Simulation summary

crystal	symmetry	case	theory	remark	calculated widest gap near the Fermi level [eV]	calculated gap between filled and empty levels [eV]	experimental value
γ-Si3N4	Fd-3m, cubic	neutral vacancy on the Si sublattice (V_Si) (4-fold site), 28-atom cell	HSEsol	doubtful: the cell, or its vacuum, may be too small for this result	1.935	1.841	undoped Si3N4 (γ, spinel, Fd-3m): band gap = 5.05 eV (direct)